Within MACE-MPA-0 (machine-learned potential), BaScSn in P4/nmm is found to have a bulk modulus of 22 GPa.

LaPt2Zn4 in P4_2/mnm was studied in PBEsol, where its bulk modulus equals 118 GPa.

IrNi4 in I4/m was studied in PBEsol, where its bulk modulus equals 252 GPa.

ordered MgSe0.125Te0.875 in Pmm2 was studied in HSE06, where its bulk modulus equals 38 GPa.

Within PET-OMAD-S+D3(BJ) (machine-learned potential), ordered Cu2MgSi0.5Ge0.5Se4 in Amm2 is found to have a bulk modulus of 70 GPa.

Cs2AgPbBr6 in I4/m was studied in r²SCAN, where its bulk modulus equals 26 GPa.

Ta3Te5Se in Cm was studied in r2SCAN+D3(BJ), where its bulk modulus equals 40 GPa.

Within PBEsol, V6Cr2Mo3In in Immm is found to have a bulk modulus of 217 GPa.